DFT results

At the TM level, Mn3MoS8 in R-3m (remark: doubtful: it includes the strain energy of another functional's geometry) shows a mixing energy relative to MnS2 and MoS2 in the R-3m structure of 76.34 meV atom⁻¹.